Computed values

At the HSE06 level, the (F_i–H_i) defect complex in α-quartz SiO2 (spin-polarized, total moment 1 μB at charge state -1 and 0 μB at charge state -2) (remark: one charge is never the lowest (negative U); the pair isn't bound at some charges) shows a mass-weighted lattice relaxation ΔQ between the -1 and -2 charge states of 3.67 amu^½ Å and a maximum displacement of any atom between the q = -1 and q = -2 geometries of 0.37 Å. At the HISS level, the point defect Ta_Hf in monoclinic HfO2 (spin-polarized, total moment 0 μB at charge state +1 and 1 μB at charge state 0) shows a mass-weighted lattice relaxation ΔQ between the +1 and 0 charge states of 1.34 amu^½ Å and a maximum displacement of any atom between the q = +1 and q = 0 geometries of 0.10 Å. At the HISS level, the point defect Os_Si in beta-Si3N4 (space group P63/m) (net magnetization 1 μB (q = -1), 0 μB (q = -2), metastable geometry for q = -1) (remark: one charge is never the lowest (negative U); the spin is unsure) shows a mass-weighted lattice relaxation ΔQ between the -1 and -2 charge states of 2.36 amu^½ Å and a maximum displacement of any atom between the q = -1 and q = -2 geometries of 0.16 Å. According to DD-r²SCAN, the (v_Ga–v_N) defect complex in wurtzite GaN (space group P63mc) (spin-polarized, total moment 2 μB at charge state +2 and 1 μB at charge state +1) has a mass-weighted lattice relaxation ΔQ between the +2 and +1 charge states of 1.82 amu^½ Å and a maximum displacement of any atom between the q = +2 and q = +1 geometries of 0.14 Å. At the r²SCAN level, a substitutional vanadium impurity at the Si site in 4H-SiC (space group P63mc) (quasi-cubic Si site, spin moment 1 μB in charge state 0 and 2 μB in charge state -1) shows a mass-weighted lattice relaxation ΔQ between the 0 and -1 charge states of 0.57 amu^½ Å and a maximum displacement of any atom between the q = 0 and q = -1 geometries of 0.06 Å. According to HISS, the point defect Ge_i in diamond cubic Si (space group Fd-3m) (spin-polarized, total moment 0 μB at charge state +2 and 1 μB at charge state +1) (remark: one charge is never the lowest (negative U)) has a mass-weighted lattice relaxation ΔQ between the +2 and +1 charge states of 3.80 amu^½ Å and a maximum displacement of any atom between the q = +2 and q = +1 geometries of 0.41 Å. At the r²SCAN level, a vacancy of O next to a vacancy of O in InGaZnO4 (space group P2/m) (with its cations ordered, on the O site with 2 Ga + 2 Zn neighbours at a mean 1.99 Å and the O site with 2 Ga + 2 Zn neighbours at a mean 1.99 Å, net spin 1 μB at charge +1 and 0 μB at charge 0, in a metastable form at charge +1) (remark: one charge is never the lowest (negative U)) shows a mass-weighted lattice relaxation ΔQ between the +1 and 0 charge states of 6.09 amu^½ Å and a maximum displacement of any atom between the q = +1 and q = 0 geometries of 0.27 Å. According to HSE06, the point defect Mn_i in zinc blende Si0.5Ge0.5 (chemically ordered alloy, total spin moment of 5 μ_B in the +2 charge state and 4 μ_B in the +1 charge state) has a mass-weighted lattice relaxation ΔQ between the +2 and +1 charge states of 1.36 amu^½ Å and a maximum displacement of any atom between the q = +2 and q = +1 geometries of 0.08 Å. According to HISS, the point defect Ru_Zr in monoclinic ZrO2 (space group P21/c) (spin-polarized, total moment 0 μB at charge state -2 and 1 μB at charge state -3) (remark: one charge is never the lowest (negative U)) has a mass-weighted lattice relaxation ΔQ between the -2 and -3 charge states of 10.56 amu^½ Å and a maximum displacement of any atom between the q = -2 and q = -3 geometries of 0.99 Å. At the HSE06 level, interstitial H near the interface of pseudomorphic Si on Si0.75Ge0.25(001) (1.3 Å into the Si from interface 1, bonded to 2 Si at charge +1, bonded to 1 Si at charge -1) (remark: one site in one model; this method missed its lab check; includes rebonding) shows a 1D configuration coordinate offset ΔQ, charge states +1/-1 of 5.0 amu^½ Å. At the DD-r²SCAN level, the point defect Ru_Al in α-Al2O3 (space group R-3c) (spin-polarized, total moment 1 μB at charge state 0 and 0 μB at charge state -1) shows a mass-weighted lattice relaxation ΔQ between the 0 and -1 charge states of 1.02 amu^½ Å and a maximum displacement of any atom between the q = 0 and q = -1 geometries of 0.07 Å. At the HSE06 level, the (Si_Ga–v_As) defect complex in zinc blende GaAs (spin-polarized, total moment 1 μB at charge state +1 and 0 μB at charge state 0) (remark: one charge is never the lowest (negative U)) shows a mass-weighted lattice relaxation ΔQ between the +1 and 0 charge states of 2.76 amu^½ Å and a maximum displacement of any atom between the q = +1 and q = 0 geometries of 0.26 Å. According to DD-r²SCAN, the point defect C_N in w-AlN (spin-polarized, total moment 1 μB at charge state +4 and 0 μB at charge state +3) (remark: it has rearranged away from the named sites; one charge is never the lowest (negative U); a lower electronic state was found; an unsure charge correction) has a mass-weighted lattice relaxation ΔQ between the +4 and +3 charge states of 2.62 amu^½ Å and a maximum displacement of any atom between the q = +4 and q = +3 geometries of 0.38 Å.